Computed values

zinc-blende ZnS(110), with one H2S for each top Zn, a third of them split into SH and H, reaction S-H* + WF6 → S-WF5* + HF (first ligand exchange), 1.22 nm² cell; r2SCAN+rVV10 (remark: the reference surface relaxed to a lower form); Bader charge on the reacting S atom in the transition state: -0.82 e; Bader charge on the reacting H atom in the transition state: 0.53 e; Bader charge on the reacting W atom in the transition state: 3.25 e; Bader charge on the reacting F atom in the transition state: -0.68 e